DFT results

Formula  Space group  Functional  Result
Y2AlN3  Immm  r2SCAN+D3(BJ)-ATM  calculated lowest direct bandgap 1.586 eV
CdHg<sub>2</sub>Zn<sub>3</sub>Se<sub>6</sub>  No. 25  HSE06  calculated VBM–CBM gap 1.18 eV
BaCu2  P6/mmm  PBEsol  compression modulus 46 GPa
SnB2TiO6  R-3  PBEsol  ΔH<sub>f</sub> -2.39 eV atom⁻¹